DFT results

Q: What does r²SCAN, of the electrons alone, at long wavelengths give for (C2H8N)2(Br2)Br2 in C2/m?
A: The n is 1.831 and the linear birefringence is 0.674.

Q: What does r²SCAN, of the electrons alone give for PbHgF<sub>4</sub> in I4<sub>1</sub>/amd, No. 141?
A: The n is 1.844 and the linear birefringence is 0.013.

Task: estimate the PBE+U, of the electrons alone, at long wavelengths result for CsNiO<sub>2</sub> in C2/m, No. 12.
Answer: n 1.927 and linear birefringence 0.791

Task: estimate the r²SCAN, of the electrons alone result for BiCl<sub>3</sub> in Pnma, No. 62.
Answer: n 2.120 and linear birefringence 0.163

Q: What does PBEsol+U, of the electrons alone, at long wavelengths give for Rb<sub>2</sub>LiMoCl<sub>6</sub> in R3, No. 146?
A: The n is 1.737 and the linear birefringence is 0.049.

Task: estimate the r²SCAN, of the electrons alone result for CsTl<sub>4</sub>F<sub>5</sub> in P2<sub>1</sub>/m, No. 11.
Answer: n 1.825 and linear birefringence 0.088

Q: What does r²SCAN, of the electrons alone, at long wavelengths give for K<sub>4</sub>SeS<sub>2</sub> in R-3m, No. 166?
A: The n is 1.910 and the linear birefringence is 0.543.

Q: What does r²SCAN, of the electrons alone give for Br1 H2 I1 O2 in P1?
A: The n is 1.767 and the linear birefringence is 0.506.